formula, system, theory, remark, result
"hydroxylated wurtzite ZnO(10-10), with 3.0 terminal OH, 3.0 bridging OH and 3.0 H2O per nm²", "surface O atom (bonded to Zn, and to Si of the adsorbate; accepting 2 H bonds from O; 0.1 Å above the adsorbate-free surface's top heavy atom) beside the adsorbed product of the step O-H* + Si2Cl6 → O-Si(SiCl3)Cl2* + HCl (SiCl3 = trichlorosilyl), coverage 0.75 per nm²", PBEsol ΔSCF on r2SCAN+rVV10 geometries, "its lab check passed, but had no case like this; the product may have lower forms", "core-level O 1s binding energy (from the vacuum level of the adsorbate-free surface, calibrated to one measured line) 535.72 eV; core-level O 1s binding-energy shift (relative to the substrate's own line) 0.67 eV"
α-cristobalite SiO2(101) surface with 4.9 single silanol groups per nm², "surface O atom (bonded to Si, and to Hf of the adsorbate; 0.4 Å below the adsorbate-free surface's top heavy atom) beside the adsorbed product of the step O-Hf(NEtMe)3* + O → O-HfO(NEtMe)2* + NEtMe (earlier: Hf(NEtMe)4 binds at O-H and loses NEtMe as HNEtMe), coverage 0.61 per nm²", r2SCAN ΔSCF on r2SCAN+rVV10 geometries, "its lab check passed, but had no case like this; the product may have lower forms", "core-level O 1s binding energy (from the vacuum level of the adsorbate-free surface, calibrated to one measured line) 536.61 eV; core-level O 1s binding-energy shift (relative to the substrate's own line) -1.36 eV; initial-state part of the O 1s shift (relative to the substrate's own line) -0.70 eV; final-state (screening) part of the O 1s shift (relative to the substrate's own line) -0.66 eV"
"HfO2 (amorphous, 6.7 surface OH per nm²)", "surface O atom (bonded to Hf, and to Al of the adsorbate; 1.3 Å below the adsorbate-free surface's top heavy atom) beside the adsorbed product of the step O-H* + AlCl3 → O-AlCl2* + HCl, coverage 0.84 per nm²", PBEsol ΔSCF on r2SCAN+rVV10 geometries, "its lab check passed, but had no case like this; one small patch, and a learned potential made the glass; the product may have lower forms", "core-level O 1s binding energy (from the vacuum level of the adsorbate-free surface, calibrated to one measured line) 534.26 eV; core-level O 1s binding-energy shift (relative to the substrate's own line) -0.25 eV"
"hydroxylated anatase TiO2(001), with 4.7 terminal OH per nm²", "surface O atom (bonded to H and 2 Ti; 0.8 Å below the adsorbate-free surface's top heavy atom) beside intact adsorbed BuPO3H2, coverage 0.78 per nm²", r2SCAN ΔSCF on r2SCAN+rVV10 geometries, "its lab check passed, but had no case like this; the real surface's full reconstruction is left out", "core-level O 1s binding energy (from the vacuum level of the adsorbate-free surface, calibrated to one measured line) 536.86 eV; core-level O 1s binding-energy shift (relative to the substrate's own line) 1.21 eV; initial-state part of the O 1s shift (relative to the substrate's own line) -0.01 eV; final-state (screening) part of the O 1s shift (relative to the substrate's own line) 1.22 eV"
"ZrO2(001) (monoclinic, hydroxylated, bridging OH at 7.5 nm⁻²)", "surface O atom (bonded to H and 2 Zr, and to Zr of the adsorbate; level with the adsorbate-free surface's top heavy atom) beside the adsorbed product of the step O-H* + Zr(NMe2)4 → O-Zr(NMe2)3* + HNMe2, coverage 0.93 per nm²", PBEsol ΔSCF on r2SCAN+rVV10 geometries, "its lab check passed, but had no case like this; the product may have lower forms", "core-level O 1s binding energy (from the vacuum level of the adsorbate-free surface, calibrated to one measured line) 536.84 eV; core-level O 1s binding-energy shift (relative to the substrate's own line) 1.71 eV"